Calculated properties

- full-Heusler MnFe2Si, -1.5% uniaxial strain parallel to [001]: DFT-PBEsol D_calc 7.699 g/cm3, nearest-neighbor distance averaged over all atoms 2.390 angstrom, min. Si–1NN distance 2.390 angstrom, longest Si–X distance (X = first-shell neighbor) 2.390 angstrom, average lateral strain 0.705 %
- Ti2IrAl3 in R-3m, No. 166: DFT-r2SCAN D_calc 6.643 g/cm3, nearest-neighbor distance averaged over all atoms 2.647 angstrom, cell parameter a 5.107 angstrom, c-axis length 12.25 angstrom, average of the 6 shortest interatomic distances from the Ir site 2.518 angstrom
- Mo3Cu in Pm-3n, No. 223: DFT-PBEsol D_calc 10.17 g/cm3, nearest-neighbor distance averaged over all atoms 2.501 angstrom, cell parameter a 4.859 angstrom, average of the 12 shortest interatomic distances from the Cu site 2.716 angstrom
- ordered In0.25Al0.25Ga0.5Sb in Amm2, No. 38: DFT-HSE06 D_calc 5.225 g/cm3, nearest-neighbor distance averaged over all atoms 2.683 angstrom, cell parameter a 4.419 angstrom, b-axis length 8.834 angstrom, c-axis length 12.51 angstrom, average of the 4 shortest interatomic distances from the Sb site 2.707 angstrom
- TlGaF6 in R-3, No. 148: DFT-r2SCAN D_calc 6.048 g/cm3, nearest-neighbor distance averaged over all atoms 1.926 angstrom, cell parameter a 5.109 angstrom, c-axis length 14.14 angstrom, average of the 6 shortest interatomic distances from the Tl site 2.172 angstrom
- ordered KNaS0.5Te0.5 in P4mm, No. 99: DFT-r2SCAN D_calc 2.592 g/cm3, nearest-neighbor distance averaged over all atoms 3.055 angstrom, cell parameter a 4.813 angstrom, c-axis length 7.851 angstrom, average distance from the K site to its first coordination shell 3.685 angstrom
- ordered Zn0.25Hg0.75Te in P-43m, No. 215: DFT-r2SCAN D_calc 7.268 g/cm3, nearest-neighbor distance averaged over all atoms 2.734 angstrom, cell parameter a 6.456 angstrom, average of the 4 shortest interatomic distances from the Zn site 2.670 angstrom
- LaPtAu2 in I4/mmm, No. 139: DFT-r2SCAN D_calc 14.55 g/cm3, nearest-neighbor distance averaged over all atoms 2.996 angstrom, cell parameter a 4.237 angstrom, c-axis length 9.252 angstrom, average of the 12 shortest interatomic distances from the Pt site 3.090 angstrom
- MoGeSi in Cmmm: DFT-r2SCAN D_calc 7.666 g/cm3, nearest-neighbor distance averaged over all atoms 2.617 angstrom, cell parameter a 4.616 angstrom, b-axis length 8.003 angstrom, c-axis length 4.613 angstrom, average of the 10 shortest interatomic distances from the Mo site 2.659 angstrom
- Mg4PbSiO8 in P3m1, No. 156: DFT-r2SCAN D_calc 4.740 g/cm3, nearest-neighbor distance averaged over all atoms 1.888 angstrom, cell parameter a 6.053 angstrom, c-axis length 5.084 angstrom, average of the 4 shortest interatomic distances from the Pb site 2.048 angstrom
- HfSi3O8 in Immm, No. 71: DFT-PBEsol D_calc 5.982 g/cm3, nearest-neighbor distance averaged over all atoms 1.808 angstrom, cell parameter a 5.693 angstrom, b-axis length 6.037 angstrom, c-axis length 6.313 angstrom, Si–neighbour distance averaged over the 6 closest atoms 1.825 angstrom
- AuCoSe2 in P6_3/mmc, No. 194: DFT-r2SCAN D_calc 8.717 g/cm3, nearest-neighbor distance averaged over all atoms 2.387 angstrom, cell parameter a 3.537 angstrom, c-axis length 14.55 angstrom, average of the 4 shortest interatomic distances from the Se site 2.387 angstrom